- dried amorphous SiO₂ substrate with exposed, strained silicon sites and 1.4 × 10¹⁴ free OH groups per cm², surface O atom (bonded to H and Si; donating an H bond to O; 2.5 Å below the adsorbate-free surface's top heavy atom) beside reacted acetic acid (split into C2H3O2 (on Si) and H (on O)), coverage = 0.69/nm2: r2SCAN on r2SCAN+rVV10 geometries (remark: one small patch, and a learned potential made the glass; the surface is metastable, as it has a lower form; other products may be lower) Bader charge of O (ground state) -1.50 e, Bader charge of O (with the core hole, counting its charge) -0.87 e
- amorphous Al₂O₃ with a surface OH density of 7.2 nm⁻², surface O atom (bonded to H and Al, and to Mo of the adsorbate; 0.5 Å below the adsorbate-free surface's top heavy atom) beside intact adsorbed MoOCl4, coverage = 0.90/nm2: r2SCAN on r2SCAN+rVV10 geometries (remark: one small patch, and a learned potential made the glass; the surface is metastable, as it has a lower form) Bader charge of O (ground state) -1.39 e, Bader charge of O (with the core hole, counting its charge) -1.04 e
- surface-hydroxylated m-HfO₂(1̄11) (2.3 OH_t and 2.3 OH_br per nm²), surface O atom (bonded to O and 3 Hf; 2.2 Å below the adsorbate-free surface's top heavy atom; one of 2 alike) beside reacted ClF3 (split into ClF2 (on Hf) and F (on Hf)), coverage = 0.76/nm2: r2SCAN on r2SCAN+rVV10 geometries (remark: other products may be lower) Bader charge of O (ground state) -0.68 e, range of the initial-state O 1s shifts over the like atoms (highest less lowest) 0.29 eV